Calculated properties

a-SiN1.333, silicon-site ytterbium (Yb_Si), mean over sites by HSE06 (remark: this method missed its lab check in oxides; a learned potential made the glass) → vertical CTL (0 → -1) vs. VBM 1.95 eV, vertical CTL (0 → -1) depth from the CBM 2.27 eV, vertical CTL (-2 → -1) vs. VBM 3.04 eV, vertical CTL (-2 → -1) depth from the CBM 1.17 eV
a-ZrO2, aluminum interstitial defect (Al_i), mean over sites by HSE06 (remark: this method missed its lab check; a learned potential made the glass; only 1 of 6 sites gave a value) → vertical CTL (+2 → +1) vs. VBM 4.46 eV, vertical CTL (+2 → +1) depth from the CBM 0.80 eV